Computed values

Task: estimate the r2SCAN+rVV10 result for the (10-13) surface of GeAsTe3 (P-31m) (ending in Te over Te, half a plane of Ge, Te, As, Te and Te, from the bulk band edges).
Answer: electron affinity χ 4.35 eV

Task: estimate the r2SCAN+U result for MnSc2TeO8(010) surface (Cmmm) (top layer 2 O, then MnSc2TeO4).
Answer: sphere-integrated magnetisation of the outermost manganese atoms 2.73 μ_B

Task: estimate the r²SCAN result for the (10-11) surface of Sc3IrGa3Si2 (P-62m) (ending in half a plane of Ga over Sc).
Answer: average surface formation energy 1.63 J m⁻² and average tensile surface stress (τ_11 + τ_22)/2 0.9 N/m

Task: estimate the r²SCAN result for a neutral Ta vacancy in Li3TaO4 (P2/c) (site 4g at 0.3 0.38 0.42, Ta-rich).
Answer: defect formation energy without geometry optimisation 18.61 eV and change in total magnetic moment 1 μ_B

Q: What does r²SCAN give for a dilute Si solute in SrPdIn4 (Cmcm) (remark: it replaces In)?
A: The ΔH_sol at saturation is 0.39 eV and the relaxation volume ΔV_rel is -8.8 Å³ per solute atom.

Task: estimate the HSE06 result for Sn diffusing interstitially in ordered In0.5Ga0.5As (ordered zinc-blende, +2 charge state) (remark: In r2SCAN a form with the displaced host atom further from the guest, or the host further rearranged, lies up to 0.1 eV below the lowest compact form).
Answer: barrier height for (0 0 1) in-plane migration 0.94 eV

Task: estimate the r²SCAN result for a self-trapped hole in SrSeO4 (P21/c).
Answer: energy gain of the trapped state over the delocalized state 1.01 eV, height of the level above the top of the valence band 2.79 eV and lattice deformation energy 1.78 eV

Q: What does r2SCAN+rVV10 with HSE06 band edges give for a V_O center in TmOI (P4/nmm) (at the chemical potential limit most favorable to the defect) (remark: further charges may be stable)?
A: The charge-state +2 formation energy (E_F at the VB maximum) is -3.77 eV, the charge-state +1 formation energy (E_F at the VB maximum) is -2.37 eV and the charge-state 0 formation energy (E_F at the VB maximum) is 0.09 eV.

Q: What does r²SCAN give for Mg2Ir5GaB2(110) surface (P4/mbm) (top layer MgIr2, then B)?
A: The electron work function is 4.82 eV.

Q: What does r2SCAN+rVV10 with HSE06 band edges give for a S_i center in stibnite-type Bi2S3 (at the chemical potential limit most favorable to the defect)?
A: The charge-state -2 formation energy (E_F at the VB maximum) is 4.41 eV.

Q: What does r2SCAN+rVV10 give for Gd2SiI2 (P-3m1)?
A: The enthalpy of formation is -1.29 eV atom⁻¹.

Task: estimate the RPA+ on HSE06's orbitals result for N diffusing interstitially in GaAs (zinc-blende, -1 charge state) (remark: The program warned of gap_may_close).
Answer: migration energy barrier for 3D percolation 1.66 eV

Task: estimate the r²SCAN result for a V_Ge^× center in CaMn2Ge2 (I4/mmm) (Ge-rich chemical potentials).
Answer: ΔE_f 2.02 eV

Task: estimate the r2SCAN with HSE06 band edges result for a V_Ca center in SrCaNF (R3m).
Answer: number of unpaired electrons per defect of charge -1 1 and number of unpaired electrons per defect of charge -2 0.00

Task: estimate the r2SCAN+rVV10 result for TiTe5(021) surface (Cmcm) (top layer half a layer of Te, then half a layer of Te and Te).
Answer: perpendicular relaxation of the outermost tellurium atoms away from the slab's central plane -0.24 Å

Q: What does r2SCAN+rVV10 with HSE06 band edges give for a V_Te center in Au3NbTe4 (P-43m)?
A: The ZPL (h⁺ capture at q = -1) is 0.92 eV, the d_FC (hole capture, initial charge state -1) is 0.10 eV, the average phonon energy ⟨ħω⟩ for hole trapping at a defect of charge -1 is 14 meV, the HR factor S, lower limit (h⁺ capture, charge state -1) is 7.1, the classical NMP hole-capture barrier (initial charge state -1) is 1.68 eV and the PL peak position for radiative hole capture by the -1 charge state is 0.82 eV.

Q: What does r2SCAN+rVV10 give for Ca2Mn2Si2C (I4/mmm)?
A: The Mn–C nearest-neighbor distance is 2.02 Å, the Ca–C nearest-neighbor distance is 2.52 Å and the Mn–Si nearest-neighbor distance is 2.60 Å.

Q: What does r2SCAN with HSE06 band edges give for a F_O center in Ba2InGaO5 (Imma) (8g site at (0.25, 0.01, 0.25)) (remark: further charges may be stable)?
A: The (0/+) defect level below the bottom of the conduction band is 0.02 eV.

Q: What does HSE06 on a learned potential's paths give for Zn migration by the interstitial mechanism in Ba2ZnUO6 (Fm-3m) (charge: 2, path: the easiest)?
A: The diffusion barrier is 0.44 eV.

Task: estimate the r²SCAN result for the (101) surface of Rb2Cu2TiS4 (P42/mcm) (ending in S over S, from the bulk band edges).
Answer: electron affinity χ 2.82 eV

Q: What does r²SCAN give for CsCl-type ScPd(111) surface (top layer half a layer of Pd, then Sc)?
A: The mean in-plane tensile surface stress is 1.7 N/m.

Q: What does r2SCAN with HSE06 band edges give for a Ni_i center in BaNiO2 (Cmcm) (at the chemical potential limit most favorable to the defect)?
A: The formation energy for E_F in the middle of the band gap is 2.68 eV.

Q: What does r2SCAN+rVV10 with HSE06 band edges give for a La_Ba center in Ba2MgBiSb (Cmc2_1) (4a site at x = 0, y = 0.03, z = 0, growth conditions giving the lowest defect formation energy) (remark: further charges may be stable)?
A: The formation energy for E_F in the middle of the band gap is -0.08 eV.

Q: What does r2SCAN with HSE06 band edges give for an O_i center in BaGa2Ge2O8 (P2_1/c)?
A: The number of unpaired electrons per defect of charge +2 is 0.00, the number of unpaired electrons per defect of charge +1 is 1, the number of unpaired electrons per defect of charge 0 is 0.00, the number of unpaired electrons per defect of charge -1 is 1 and the number of unpaired electrons per defect of charge -2 is 0.00.